We ran GGA-PBEsol on ordered Ga0.2Al0.8N (#87) (-1.5% strain applied along the [100] axis) and found that its theoretical direct band gap is 3.747 eV.
When Sc2IrCo (#123) (P4/mmm ordering, 67% unlike pairs) is calculated with PBEsol+DMFT, the largest screened d-shell local moment in the paramagnetic phase is 0.296 Bohr magnetons, the largest instantaneous d-electron local moment is 1.443 Bohr magnetons and the quasiparticle mass enhancement factor m*/mb is 1.489.
When ordered K0.5Na0.5SrCl3 (#146) (+0.75% strain applied along the [11-20] axis) is calculated with GGA-PBEsol (remark: doubtful), the directionally averaged hole effective mass (harmonic mean) is 1.534 m_0.
When ordered Sn0.5Ge2Si0.5N4 (#82) is calculated with SCAN (remark: doubtful), the directionally averaged hole effective mass (harmonic mean) is 1.506 m_0.
We ran TASK on B4SbAsP2 (#6) and found that its electron band mass is 0.29 m_0.
When Mo3Pt5 (#55) is calculated with SevenNet-0 (machine-learned potential), the lowest zone-centre optic mode frequency (negative when imaginary) is 13.86 cm-1.
We ran GGA-PBEsol on Pb5MgSe3Te3 (#156) (-1.5% biaxial strain parallel to (11-20)) and found that its strain energy Es is 3.768 meV/atom and its mean biaxial stress (tension positive) is -1.349 GPa.
We ran r²SCAN on Pb7SnTe8 (Fm-3m) and found that its GH is 26.75 GPa, its isotropic Young's modulus in the Voigt–Reuss–Hill (VRH) scheme is 66.30 GPa, its single-crystal elastic constant C11 is 115.7 GPa, its single-crystal elastic constant C12 is 5.78 GPa and its single-crystal elastic constant C44 is 15.77 GPa.